First-principles data

SnI₄ (tin(IV) iodide) [#215] by rev-vdW-DF2 -> modulus of rigidity (Hill average) 3.78 GPa, VRH-averaged elastic modulus E 9.30 GPa, C11 9.35 GPa, C12 3.96 GPa, C44 4.74 GPa
wurtzite GaSb [P63mc], on the lattice of AlSb by PET-OMat-S (machine-learned potential) -> modulus of rigidity (Hill average) 27.17 GPa, VRH-averaged elastic modulus E 66.96 GPa, C11 80.52 GPa, C12 26.85 GPa, C13 17.45 GPa, C33 90.64 GPa; vs experiment: unstrained GaSb (F-43m): shear modulus 34 GPa (polycrystal, 298 K), Young's modulus 85 GPa (polycrystal, 298 K)
TaRu₂Co [#123] by MACE-MPA-0 (machine-learned potential) -> modulus of rigidity (Hill average) 113.4 GPa, VRH-averaged elastic modulus E 298.6 GPa, C11 365.2 GPa, C12 194.1 GPa, C13 234.4 GPa, C33 392.9 GPa
Ti₂NI [#187] by PET-OMAD-S (machine-learned potential) -> modulus of rigidity (Hill average) 82.87 GPa, VRH-averaged elastic modulus E 204.6 GPa, C11 275.4 GPa, C12 66.37 GPa, C13 50.65 GPa, C33 269.1 GPa
Ru₅Ni [#187] by MACE-MPA-0 (machine-learned potential) -> modulus of rigidity (Hill average) 173.0 GPa, VRH-averaged elastic modulus E 436.2 GPa, C11 588.0 GPa, C12 187.8 GPa, C13 169.1 GPa, C33 514.3 GPa
SrMg₂In [#123] by PET-MAD-S 1.6 (machine-learned potential) (remark: doubtful: it relaxed to a cell whose proportions differ from the given one's by over 8%) -> modulus of rigidity (Hill average) 15.19 GPa, VRH-averaged elastic modulus E 39.03 GPa, C11 42.66 GPa, C12 19.21 GPa, C13 26.38 GPa, C33 44.31 GPa
TiGeO4 [Cmmm] by GGA-PBE -> modulus of rigidity (Hill average) 116.5 GPa, VRH-averaged elastic modulus E 293.4 GPa, isotropic Poisson ratio (VRH) 0.260, polycrystalline longitudinal elastic wave velocity vl 8.488 km/s, transverse wave speed cT in a polycrystalline solid 4.836 km/s
Na₄ZnTe₂Cl₂ [#139] by SevenNet-l3i5 (machine-learned potential) -> modulus of rigidity (Hill average) 10.02 GPa, VRH-averaged elastic modulus E 25.64 GPa, C11 55.41 GPa, C12 24.40 GPa, C13 8.13 GPa, C33 17.60 GPa
HfV₃N₄ [#166] by PET-MAD-S 1.6 (machine-learned potential) -> modulus of rigidity (Hill average) 119.2 GPa, VRH-averaged elastic modulus E 309.6 GPa, C11 387.8 GPa, C12 155.2 GPa, C13 209.4 GPa, C33 386.5 GPa
GaAl₂P₃ [#156] by GGA-PBEsol -> modulus of rigidity (Hill average) 48.00 GPa, VRH-averaged elastic modulus E 121.5 GPa, C11 159.3 GPa, C12 54.45 GPa, C13 44.84 GPa
In₂PAs [#160] by DFT-LDA (remark: doubtful) -> modulus of rigidity (Hill average) 29.08 GPa, VRH-averaged elastic modulus E 75.72 GPa, C11 108.3 GPa, C12 47.56 GPa, C13 36.08 GPa, C33 117.1 GPa
HfTa₂N₃ [#10] by PET-OMat-S (machine-learned potential) -> modulus of rigidity (Hill average) 80.17 GPa, VRH-averaged elastic modulus E 219.8 GPa, isotropic Poisson ratio (VRH) 0.371, polycrystalline longitudinal elastic wave velocity vl 5.174 km/s, transverse wave speed cT in a polycrystalline solid 2.346 km/s, ΘD (elastic) 353.4 K
CuCo₂ [#12] by PET-OMat-S (machine-learned potential) -> modulus of rigidity (Hill average) 75.83 GPa, VRH-averaged elastic modulus E 199.0 GPa, isotropic Poisson ratio (VRH) 0.312, polycrystalline longitudinal elastic wave velocity vl 5.558 km/s, transverse wave speed cT in a polycrystalline solid 2.904 km/s, ΘD (elastic) 432.7 K
InS (indium monosulfide) [#12] by PBE+D3(BJ) -> modulus of rigidity (Hill average) 19.96 GPa, VRH-averaged elastic modulus E 50.66 GPa, isotropic Poisson ratio (VRH) 0.269
Mn2SeTe [P-6m2] by MACE-MPA-0 (machine-learned potential) -> modulus of rigidity (Hill average) 24.04 GPa, VRH-averaged elastic modulus E 61.31 GPa, isotropic Poisson ratio (VRH) 0.275, polycrystalline longitudinal elastic wave velocity vl 3.584 km/s, transverse wave speed cT in a polycrystalline solid 1.996 km/s, ΘD (elastic) 237.0 K
Zr₃VCN₃ [#38] by MACE-MPA-0 (machine-learned potential) -> modulus of rigidity (Hill average) 120.7 GPa, VRH-averaged elastic modulus E 307.6 GPa, isotropic Poisson ratio (VRH) 0.274, polycrystalline longitudinal elastic wave velocity vl 7.551 km/s, transverse wave speed cT in a polycrystalline solid 4.213 km/s, ΘD (elastic) 617.7 K
Cd₂Hg₂S₃Se [#8] by SevenNet-l3i5 (machine-learned potential) -> modulus of rigidity (Hill average) 14.33 GPa, VRH-averaged elastic modulus E 39.26 GPa, isotropic Poisson ratio (VRH) 0.369, polycrystalline longitudinal elastic wave velocity vl 3.388 km/s, transverse wave speed cT in a polycrystalline solid 1.542 km/s, ΘD (elastic) 171.3 K
Ta₃NbRu₄ [#47] by MACE-MPA-0 (machine-learned potential) -> modulus of rigidity (Hill average) 66.79 GPa, VRH-averaged elastic modulus E 181.2 GPa, isotropic Poisson ratio (VRH) 0.357, polycrystalline longitudinal elastic wave velocity vl 4.740 km/s, transverse wave speed cT in a polycrystalline solid 2.238 km/s, ΘD (elastic) 296.4 K
HfW₂TaSi₄ [#6] by PET-OMat-S (machine-learned potential) -> modulus of rigidity (Hill average) 95.23 GPa, VRH-averaged elastic modulus E 245.9 GPa, isotropic Poisson ratio (VRH) 0.291, polycrystalline longitudinal elastic wave velocity vl 5.324 km/s, transverse wave speed cT in a polycrystalline solid 2.890 km/s, ΘD (elastic) 386.8 K
AlSb (aluminum antimonide) by GGA-PBEsol -> modulus of rigidity (Hill average) 28.74 GPa, VRH-averaged elastic modulus E 73.19 GPa, energy relative to wurtzite -5.50 meV atom⁻¹; vs experiment: shear modulus 33 GPa (polycrystal, 298 K), Young's modulus 83 GPa (polycrystal, 298 K)
NiCr₂O₄ (nickel chromite) [#74] by PET-OMat-S (machine-learned potential) (remark: doubtful) -> modulus of rigidity (Hill average) 53.45 GPa, VRH-averaged elastic modulus E 145.1 GPa, isotropic Poisson ratio (VRH) 0.358, polycrystalline longitudinal elastic wave velocity vl 6.980 km/s, transverse wave speed cT in a polycrystalline solid 3.285 km/s, ΘD (elastic) 497.1 K
Si₇Ge [#215], at the lattice parameters of SnSi₇ by r2SCAN meta-GGA -> modulus of rigidity (Hill average) 63.47 GPa, VRH-averaged elastic modulus E 146.8 GPa, C11 138.7 GPa, C12 37.34 GPa, C44 73.80 GPa
Pb₂TeSe₅ [#15] by MACE-MPA-0 (machine-learned potential) -> modulus of rigidity (Hill average) 9.68 GPa, VRH-averaged elastic modulus E 26.22 GPa, isotropic Poisson ratio (VRH) 0.354, polycrystalline longitudinal elastic wave velocity vl 2.580 km/s, transverse wave speed cT in a polycrystalline solid 1.225 km/s, ΘD (elastic) 131.8 K
InSc5N6 [P-3m1] by MACE-MPA-0 (machine-learned potential) -> modulus of rigidity (Hill average) 132.5 GPa, VRH-averaged elastic modulus E 320.8 GPa, C11 395.4 GPa, C12 100.4 GPa, C13 80.77 GPa, C33 350.4 GPa